First-principles data

- Rh2(difluoroterephthalate)(fumarate)(pyrazine): PBE-D4 BE of CF4 22.4 kJ mol⁻¹, BE of NF3 19.6 kJ mol⁻¹, ρ_calc 1.04 g/cc, largest free sphere diameter 5.3 angstrom
- [Mg2(adc)₂(dabco)] (adc = acetylenedicarboxylate): r2SCAN-D4 BE of CF4 21.3 kJ mol⁻¹, BE of NF3 20.1 kJ mol⁻¹, largest pore cavity diameter d_LCD 6.83 angstrom, largest free sphere diameter 5.8 angstrom
- Cu2(acetylenedicarboxylate)(fumarate)(dabco): PBE-D4 BE of CF4 18.6 kJ mol⁻¹, BE of NF3 17.2 kJ mol⁻¹, largest pore cavity diameter d_LCD 6.64 angstrom, largest free sphere diameter 5.4 angstrom
- Mg2(difluoroterephthalate)(difluoroterephthalate)(dabco): the DFT code (rVV10) BE of CF4 26.5 kJ mol⁻¹, BE of CHF3 37.3 kJ mol⁻¹, largest pore cavity diameter d_LCD 9.19 angstrom, largest free sphere diameter 7.5 angstrom